r2SCAN+rVV10//rev-vdW-DF2 gives the reaction CH2NC* + O* → CHNC* + OH* on Co(0001) (remark: the same calculation in rev-vdW-DF2 missed its lab check) an activation energy Ea (reference: reactants adsorbed separately) of 1.01 eV. PBE0-D3(BJ)/SMD//B3LYP-D4 with 12 explicit outer waters gives the aqueous half-reaction [VF4(H2O)2]⁻ + e⁻ ⇌ [VF4(H2O)2]²⁻ (remark: the method's mean absolute error on like measurements is 0.19 V) a standard electrode potential vs SHE of -1.00 V. rev-vdW-DF2 gives Al-terminated Al₃Ta(110) with an adsorbed N atom (remark: this method missed its lab check) a reaction energy of formation from gaseous NH₃ and gaseous H₂ of -0.01 eV. B2GP-PLYP-D3(BJ)//ωB97X-D3(BJ) gives the gas-phase ion-pair formation e⁻ + Si2Me6 → SiMe3⁺ + SiMe3⁻ + e⁻ (remark: not checked against measurements) a 0 K thermochemical limit for the reaction of 8.77 eV. r2SCAN+rVV10 gives the etch step (*N)SiF3 + HF(g) → *NH + SiF4(g) (HF breaking the last Si-N back bond; once the site has reacted with 2 HF) on β-Si₃N₄(0001) with surface group densities of 6.0 nm⁻² for OH and 6.0 nm⁻² for NH (periodic slab with a lateral area of 1.50 nm²) (remark: the reference surface relaxed to a lower form; the surface is metastable, as it has a lower form) a newly formed N–H bond distance in the product state of 1.02 Å. scalar-relativistic ωB97M-V gives a neutral He atom interacting with a neutral Sc atom in vacuum (lowest-energy electronic solution found, vs. two non-interacting atoms) (remark: not checked against measurements) an interaction energy ΔE_int at 2 Å of 0.590 eV, an interaction energy ΔE_int at 2.2 Å of 0.436 eV, an interaction energy ΔE_int at 2.4 Å of 0.323 eV, an interaction energy ΔE_int at 2.6 Å of 0.231 eV, an interaction energy ΔE_int at 2.8 Å of 0.158 eV and an interaction energy ΔE_int at 3 Å of 0.104 eV. RPBE//r2SCAN+rVV10 predicts that the reaction H* + H* → H2(g) (recombinative desorption) at neighbouring atoms of two dimers in one row (Ge-H and Ge-H) on otherwise clean Ge(001)-2×1 having one C atom as dimer partner of the first atom (2.56 nm² slab cell) (remark: not checked against measurements; a structure isn't fully relaxed; includes a rearrangement after desorption; its electronic state is in doubt) has an E_des of the gaseous product of -0.60 eV. LC-ωPBE-D3(BJ)/SMD//B3LYP-D4 with no outer waters predicts that [Fe(H₂O)₆]³⁺ + C₂F₃O₂⁻ ⇌ [Fe(C₂F₃O₂)(H₂O)₅]²⁺ + H₂O in water (ligand, in any protonation state: trifluoroacetate) (remark: the same calculation in ωB97M-V/SMD missed its lab check; the method's mean absolute error on like measurements is 8.8 log units) has a base-10 logarithm of the binding constant K at 25 °C of 7.2.